Crystal, System, Functional, Remark, 0 K thermochemical limit for the reaction [eV]
gas-phase ion-pair formation e⁻ + Re(OMe) → Re⁺ + OCH3⁻ + e⁻, -, CCSD(T)//ωB97X-D3(BJ), not checked against measurements, 8.89
electron-impact ion-pair formation of C⁺ and I⁻ from gas-phase CI, -, B2GP-PLYP-D3(BJ)//ωB97X-D3(BJ), not checked against measurements, 11.00
electron-induced dipolar dissociation of gaseous SbFBr into Br⁻ and SbF⁺, -, B2GP-PLYP-D3(BJ)//ωB97X-D3(BJ), not checked against measurements, 8.11
loss of H⁻ from AlH(AsH₃) on gas-phase electron attachment to leave neutral Al(AsH₃), -, B2GP-PLYP-D3(BJ)//ωB97X-D3(BJ), not checked against measurements; the neutral has a lower form, 2.41
loss of H⁻ from GeH₃Br on gas-phase electron attachment to leave neutral GeH₂Br, -, B2GP-PLYP-D3(BJ)//ωB97X-D3(BJ), not checked against measurements, 2.91
gas-phase DEA reaction RuF₅ + e⁻ → RuF₄⁻ + F, -, B2GP-PLYP-D3(BJ)//ωB97X-D3(BJ), not checked against measurements, -1.84
"ionizing electron–YCl₃(PH₃) collision in the gas phase that yields the YCl₃ cation, a neutral PH₃ fragment and 2 free electrons", -, r²SCAN-D4//ωB97X-D3(BJ), not checked against measurements, 11.16
the gas-phase dissociative ionization e⁻ + Rh(iPr-amd)(CO) → Rh(CO) + iPr-amd⁺ (rearranged) + 2 e⁻, "iPr-amd: N,N'-diisopropylacetamidinato", ωB97M-V//ωB97X-D3(BJ), not checked against measurements, 8.65
electron-impact ion-pair formation of N⁺ and Cl⁻ from gas-phase NCl, -, PBE0-D3(BJ)//ωB97X-D3(BJ), not checked against measurements, 14.18
the gas-phase dissociative ionization e⁻ + AlF2I → AlFI⁺ + F + 2 e⁻, -, PBE0-D3(BJ)//ωB97X-D3(BJ), not checked against measurements, 14.14
loss of O⁻ from TeO₂Br on gas-phase electron attachment to leave neutral TeOBr, -, PBE0-D3(BJ)//ωB97X-D3(BJ), not checked against measurements, 1.00
gas-phase dissociative electron attachment e⁻ + Se(vinyl)Cl → Se(vinyl) + Cl⁻, -, r²SCAN-D4//ωB97X-D3(BJ), not checked against measurements, -1.03